Computed values

According to WC, AlAs [Cmcm] has a density of states within about 0.2 eV of the Fermi level of 0.416 states/eV per atom.
At the SevenNet-l3i5 (machine-learned potential) level, LaIrPtSi2 [P4/nmm] shows a shear modulus (Hill average) of 50.16 GPa, a Young's modulus (Hill average) of 135.2 GPa, an elastic constant C11 of 211.1 GPa, an elastic constant C12 of 114.5 GPa, an elastic constant C13 of 121.3 GPa and an elastic constant C33 of 194.5 GPa.